1. Ba2HfZrO6 (Fm-3m), neutral Hf interstitial, 40-atom cell: r2SCAN largest shift of a host atom 0.524 Å
2. cesium hexafluoroiridate(IV) (Cs2IrF6) (Fm-3m, No. 225), neutral fluorine interstitial, 36-atom cell: r2SCAN largest shift of a host atom 1.759 Å
3. BaHOCl (Pnma), neutral H interstitial, 32-atom cell: r2SCAN largest shift of a host atom 1.647 Å
4. CGa4N3Zr8 (P-3m1, No. 164), neutral carbon interstitial, 48-atom cell: r2SCAN largest shift of a host atom 0.130 Å
5. O8Pd3Sb (R-3m, No. 166), neutral interstitial helium, 24-atom cell: r2SCAN largest shift of a host atom 0.040 Å
6. GaLa2Rh3Si4 (P-4m2, No. 115), neutral silicon interstitial, 30-atom cell: r2SCAN largest shift of a host atom 1.428 Å
7. AgLaOSe (P4/nmm, No. 129), neutral interstitial hydrogen, 32-atom cell: r2SCAN largest shift of a host atom 0.372 Å
8. ordered Na0.5Li0.5BeAs (P-3m1, No. 164), neutral beryllium interstitial, 54-atom cell: r2SCAN largest shift of a host atom 1.349 Å
9. Ge7S2Se2Te3 (Cm, No. 8), neutral interstitial copper, 56-atom cell: PBEsol largest shift of a host atom 0.239 Å
10. Ni2RuSc5 (I4/mcm, No. 140), neutral interstitial nitrogen, 32-atom cell: r2SCAN largest shift of a host atom 0.505 Å
11. Al4Ir3NiY2 (P-4m2, No. 115), neutral nickel interstitial, 30-atom cell: r2SCAN largest shift of a host atom 0.382 Å
12. ordered In0.5Ga0.5P0.75As0.25 (Amm2, No. 38), neutral interstitial oxygen, 32-atom cell: r2SCAN largest shift of a host atom 0.465 Å
13. In3La2Te6Y (C2/m, No. 12), neutral tellurium interstitial, 36-atom cell: r2SCAN largest shift of a host atom 1.018 Å
14. Ag2RhBr6 (P-31m), neutral O interstitial, 27-atom cell: r2SCAN+D3(BJ) largest shift of a host atom 0.937 Å
15. ordered Cd0.625Zn0.375S0.875Te0.125 (Cm, No. 8), neutral interstitial oxygen, 32-atom cell: r2SCAN largest shift of a host atom 0.549 Å
16. Fr2PtTe2 (Immm, No. 71), neutral francium interstitial, 35-atom cell: r2SCAN largest shift of a host atom 1.765 Å